DFT results

compound  space group  theory  CIE L*  CIELAB red-green coordinate a*  CIE b*  CIELAB chroma
Ba6 O8 U1  Fm3̄m, no. 225  r2SCAN+U  33  -9  -3  10
Ge1 Sn1 Sr1 Zn2  I4mm, no. 107  DFT (r2SCAN)  78  1  -7  7